{"formula": "Sn2GeSi", "sg": "P21/m", "case": "(001) surface, 7.0 Å film, hydrogen-capped", "xc": "r2SCAN", "distance between the slab's top and bottom atomic planes, not counting H [Å]": 4.323, "minimum pair distance r_min (H atoms omitted) [Å]": 2.388}